Simulation summary

- monoclinic Mn1 Sb2 Se6 Tl2 (C2/m): r²SCAN+rVV10 sizes of spin moments (with spin-orbit coupling, Mn) 3.87 μB, net spin moment (with spin-orbit coupling) 3.12 μB per formula unit